[ωB97X-D3(BJ)] the gas-phase oxidative addition Rh(acac)(cod) + HI → RhH(acac)(cod)I, acac: acetylacetonate, cod: 1,5-cyclooctadiene: molar activation entropy from infinitely separated reactants along the singlet reaction path at 1 bar and 298 K = -159.5 J/(mol K), ZPE(TS) − ΣZPE(isolated reactants) for the singlet path = 6.6 kJ/mol
[ωB97X-D3(BJ)] abstraction reaction SiF4 + CH3 → SiF3 + CH3F in the gas phase: entropy of activation at 298 K and 1 bar (doublet pathway, from separated reactants) = -109.6 J/(mol K), ΔZPVE from the separated reactants to the doublet TS = 10.9 kJ/mol
[ωB97X-D3(BJ)] gas-phase reaction MoOCl4 + B(OH)(OSiH3)2 → MoO(OB(OSiH3)2)Cl3 + HCl, second reactant: a molecular model of boron's hydroxyl; surface modeled: silica: molar activation entropy from infinitely separated reactants along the singlet reaction path at 1 bar and 298 K = -175.7 J/(mol K), ZPE(TS) − ΣZPE(isolated reactants) for the singlet path = -11.8 kJ/mol
[ωB97X-D3(BJ)] gas-phase oxidative addition CuCp + NH3 → CuH(NH2)Cp: activation entropy ΔS‡ at 298 K and 1 bar (triplet pathway, relative to isolated reactants) = -102.2 J/(mol K), change in zero-point energy on going from the free reactants to the triplet transition state = -17.4 kJ/mol